- KLi6IrO6 (R-3m), neutral O interstitial, 28-atom cell: OFR2 DOS within ~0.4 eV of E_F 0.264 states/eV per atom, spin polarization near the Fermi level -68.83 %, total spin moment m_s of the cell 4 μB, maximum spin magnetic moment on a single atom 1.222 μB
- SrAg₃Ga₂ (No. 191), Srᵢ×, calculated in a cell of 36 atoms: TM DOS within ~0.4 eV of E_F 0.443 states/eV per atom